| compound | symmetry | case | method | result |
|---|---|---|---|---|
| Hg2Zn4Se3Te3 | P3m1 | - | r²SCAN | theoretical density 6.386 g/cc; mean nearest-neighbour distance 2.571 Å; a 4.273 Å; c 21.09 Å; mean bond length between the Hg site and its 4 nearest neighbours 2.720 Å |
| manganese platinum fluoride MnPtF₆ | R3̄ | ε_[112̄0] = +3%, uniaxial | r²SCAN | computed band gap 1.47 eV |
| beryllium cadmium selenide BeCd₃Se₄ | I4̄2m | - | PET-OMat-S (machine-learned potential) | atomic volume 26.1 A^3/atom |
| ZrIr₂Zn intermetallic | P4/mmm | - | HSE12s | computed band gap 0.00 eV |